First-principles data

[PBEsol on HSE06 geometries] hexagonal La2O3 (P-3m1), N on O's site next to N on O's site, charge +1, spin 1/2, on the O site with 6 La at a mean 2.73 Å and the O site with 4 La at a mean 2.39 Å, about Cs symmetry, nucleus: La with 6 O at 2.33 to 2.73 Å and 1 N at 2.91 Å, 2.91 Å from the atom with the most spin, mean of 2 alike (remark: this charge is never the stable one; the isotropic part lacks core polarization): ¹³⁹La Fermi contact hyperfine coupling = 0.92 MHz, ¹³⁹La dipolar hyperfine term A_dip (A∥ = A_iso + 2A_dip) = 2.71 MHz